Computed values

orthorhombic Pca2_1 Hf0.5Zr0.5O2 with Gd and Si on 6.25% and 3.12% of the cation sites and compensating V_O on 1.56% of the O sites, zero stress, single Zr15Hf14Gd2SiO63 SQS cell, homogeneous polarization switching with polar and spacer layers interchanged; HSE06 on r2SCAN+rVV10 geometries (remark: not checked against measurements; includes an atom's hop to another site); switching barrier 29.8 meV per formula unit
CH2N adsorbed on the silicon-terminated (021) face of the C49 polymorph of TiSi2 (a axis shortest, b axis longest); RPBE//rev-vdW-DF2 (remark: the same calculation in rev-vdW-DF2 missed its lab check); formation energy (against CH4(g), NH3(g) and H2(g)) 1.52 eV
gaseous GeHBr3, name: tribromogermane; binary-encounter-Bethe (BEB) theory on Hartree-Fock orbitals with an ωB97M-V threshold (remark: not checked against measurements); electron-impact ionization rate coefficient (Maxwellian electrons, kT = 2 eV) 3.3e-16 m³/s; electron-impact ionization rate coefficient (Maxwellian electrons, kT = 3 eV) 3.2e-15 m³/s; electron-impact ionization rate coefficient (Maxwellian electrons, kT = 5 eV) 2.2e-14 m³/s; electron-impact ionization rate coefficient (Maxwellian electrons, kT = 10 eV) 1.1e-13 m³/s
MoCl5 on unpassivated, bare W(110), coverage 0.88 × 10¹⁴ cm⁻², molecular state; r2SCAN+rVV10 (remark: at best metastable, as a reacted form is lower in r2SCAN+rVV10); net Bader charge on the adsorbate -1.75 e; work function change on adsorption 0.63 eV; magnitude of the adsorbate's Hirshfeld spin moment 0.92 μB
Nb(110)/w-AlN(0001)/Nb(110) capacitor in short circuit, 8 cation planes thick, bcc Nb strained to fit the film, abrupt single-domain model, planes counted from the interface that the polarization points away from; r2SCAN+rVV10 (remark: not checked against measurements); out-of-plane polar cation-anion offset in cation plane 7 0.60 Å; out-of-plane polar cation-anion offset in cation plane 8 0.63 Å
amorphous InGaZnO4, O atom (bonded to 1 In, 1 Ga and 1 Zn; 2.71 Å from the defect) at interstitial H (charge +1; as a hydroxyl; nearest metals Zn at 2.5 Å, Ga at 2.5 Å, In at 2.6 Å, Zn at 2.6 Å and In at 2.9 Å); LAK on r2SCAN geometries (remark: such values missed their lab check; a learned potential made the glass; includes a lasting rearrangement of the glass); quadrupole coupling C_Q of ¹⁷O 4.08 MHz
zinc-blende BP (space group F-43m, cubic), Li interstitial (Li_{i}), in the q = +1 charge state; HSE06; on-site force constant of Li (in any direction) 10.2 eV/Å²
gaseous TaMeCl4⁻, doublet, anion of: tetrachloro(methyl)tantalum; ωB97X-D3(BJ); largest Cl-Ta-Cl angle 179 degrees
EtSH adsorbed on Ru(0001), with a full layer of H in fcc hollows, coverage 0.99 × 10¹⁴ cm⁻², molecular state; r2SCAN+rVV10; net Bader charge on the adsorbate 0.10 e; work function change on adsorption -0.65 eV
isolated Xe⁰–Ta⁰ atom pair, lowest state found, impact parameter b = 0, vs. Ecm; scalar-relativistic CCSD(T) (remark: not checked against measurements; lacks spin-orbit coupling, which matters here); distance of closest approach (at 1 eV) 2.507 Å; distance of closest approach (at 3 eV) 2.225 Å; distance of closest approach (at 10 eV) 1.913 Å; distance of closest approach (at 30 eV) 1.616 Å; distance of closest approach (at 100 eV) 1.292 Å
trisilylamine adsorbed on bare Cu2O(111), coverage 0.81 per nm², reacted: split into Si3NH8 (on Cu and O) and H (on Cu), 1 Si-H bond opened; r2SCAN+rVV10 (remark: not checked against measurements; the surface is metastable, as it has a lower form; other products may be lower); reactive adsorption energy from the gas (negative if exothermic) -2.83 eV
rutile SnO2 (space group P42/mnm), Fe on Sn's site, charge +1, spin 3/2, about D2h symmetry, nucleus: O with 1 Fe at 1.90 Å and 2 Sn at 2.12 to 2.15 Å, 1.9 Å from the atom with the most spin, mean of 4 alike; HSE06 (remark: the ground state is unsure); principal ¹⁷O hyperfine value (smallest in size) 7.01 MHz; principal ¹⁷O hyperfine value (middle in size) -7.79 MHz; principal ¹⁷O hyperfine value (largest in size) -16.3 MHz; core-polarization part of the isotropic ¹⁷O hyperfine coupling -0.81 MHz
gas-phase reaction WI3 → WI2 + I; a collision-limit estimate on r2SCAN-D4//PBE0-D3(BJ) (remark: not checked against measurements); log10 of an upper bound on the high-pressure rate constant in s⁻¹ (200 °C) -15.6; log10 of an upper bound on the high-pressure rate constant in s⁻¹ (300 °C) -9.9; log10 of an upper bound on the high-pressure rate constant in s⁻¹ (400 °C) -5.9
gaseous Ta(NMe2)2, name: bis(dimethylamido)tantalum; binary-encounter-Bethe (BEB) theory on Hartree-Fock orbitals with an ωB97M-V threshold (remark: not checked against measurements; Hartree-Fock's electronic state may differ from DFT's); peak total electron-impact ionization cross section 21.3 Å²; electron energy at the peak of the ionization cross section 70 eV
gas-phase reaction ZnH(OH) → Zn(OH) + H; a collision-limit estimate on CCSD(T)//PBE0-D3(BJ) (remark: not checked against measurements); log10 of an upper bound on the high-pressure rate constant in s⁻¹ (200 °C) -21.8; log10 of an upper bound on the high-pressure rate constant in s⁻¹ (300 °C) -15.1; log10 of an upper bound on the high-pressure rate constant in s⁻¹ (400 °C) -10.4
amorphous fluorinated silicon oxide (SiOF) with 7 at.% fluorine (simulation cell Si36F8O68), reaction Si-O + H2 → Si-H + H-O of one molecule with one Si-O bond, single site selected for low ETS, d(Si–O) = 1.62 Å, θ(Si–O–Si) = 135°, attacked Si bonded to 1 F + 3 O, leaving O to 2 Si; transition-state theory on r2SCAN+rVV10 (remark: not checked against measurements; the glass is a bond-switching model; no tunnelling or back reaction); log10 of the prefactor in s⁻¹ (including the zero-point term, 25 °C) 8.9; log10 of the rate constant in s⁻¹ (once the molecule is beside the bond, 400 °C) -9.2; log10 of the rate per bond in s⁻¹ (in equilibrium with the gas at 1 bar, 400 °C) -11.1; log10 of the prefactor in s⁻¹ (including the zero-point term, 400 °C) 8.9; log10 of the rate constant in s⁻¹ (once the molecule is beside the bond, 900 °C) -1.6; log10 of the rate per bond in s⁻¹ (in equilibrium with the gas at 1 bar, 900 °C) -3.6
dissociative electron capture by gaseous RhBr(CO)3 to give Rh(CO)3⁻ and atomic bromine; B2GP-PLYP-D3(BJ)//ωB97X-D3(BJ) (remark: not checked against measurements); thermochemical threshold energy at 0 K 0.48 eV
H2O/(2×2)-O/Ir(111) with a quarter monolayer of fcc-site O, coverage 0.98 × 10¹⁴ cm⁻², molecular state; r2SCAN+rVV10; deformation energy of the surface 0.06 eV; deformation energy of the adsorbate 0.01 eV; interaction energy of the deformed adsorbate and surface -0.97 eV; nonlocal dispersion term of the adsorption energy -0.18 eV; zero-point energy change on adsorption 0.10 eV; highest harmonic wavenumber of the adsorbate 3742 cm-1
Al(CH3)2F* → Al(CH3)2* + F* on Mo(110); optB88-vdW//rev-vdW-DF2 (remark: the same calculation in rev-vdW-DF2 missed its lab check; a pose with a barely broken bond is lower); activation barrier from the adsorbed reactant 0.56 eV
amorphous ternary oxide containing indium and zinc in a mole ratio of 1 to 5, O atom (bonded to 1 In and 3 Zn at 1.92 to 2.25 Å) (the higher in coupling of 2 such), undefected host, quenched structure no. 1; HSE06 on r2SCAN geometries (remark: such values missed their lab check; a learned potential made the glass); quadrupole coupling C_Q of ¹⁷O -1.64 MHz
β-Ga2O3 (C2/m) with Br on 5.56% of the O sites (3.2×10²¹ cm⁻³), periodic array of neutral dopants, site beside 3 Ga (1 of them tetrahedral), at the undoped r2SCAN lattice, no spin-orbit coupling; LAK on r2SCAN geometries (remark: not checked against measurements; forms that distort the whole host were lower); Fermi level above the conduction band edge (undoped host with as many electrons in rigid bands) 1.880 eV; density of states at the Fermi level (undoped host with as many electrons in rigid bands) 3.6e+21 per eV per cm³
Σ5 (210) symmetric tilt boundary with [001] tilt axis in face-centered cubic copper; r2SCAN (remark: not checked against measurements); work of separation 2.86 J/m²
hydroxylated (0001) surface of α-Al2O3 with a bridging OH density of 15.3 nm⁻², C atom (bonded to 3 H and C; one of 3 alike) of intact adsorbed InEt3, surface concentration Γ = 0.73 nm⁻²; r2SCAN ΔSCF on r2SCAN+rVV10 geometries (remark: its lab check passed, but had no case like this); core-level C 1s binding energy (from the vacuum level of the adsorbate-free surface, calibrated to one measured line) 288.91 eV
SiHCl adsorbed on Ni-terminated δ-Ni2Si(100) (axes b < a < c); rev-vdW-DF2; shortest bond from adsorbate Si to surface Ni 2.20 Å; shortest bond from adsorbate Si to surface Si 2.83 Å; shortest bond from adsorbate H to surface Ni 1.61 Å; Si-H bond length within the adsorbate 1.68 Å; Si-Cl bond length within the adsorbate 2.09 Å